Simulation summary

[BLYP] titanium monosilicide (Cmmm) (remark: doubtful: it includes the strain energy of another functional's geometry): formation energy = -0.3 eV per atom [observed: TiSi (orthorhombic, Pnma): formation enthalpy = -39.2 kcal/mol, or -0.85 eV/atom]
[DFT (LDA)] NbS2Se2W (P3m1), antimony atom occupying a niobium lattice site (SbNb), 1 of 4 replaced: density of states within about 0.4 eV of the Fermi level = 0.272 states/eV per atom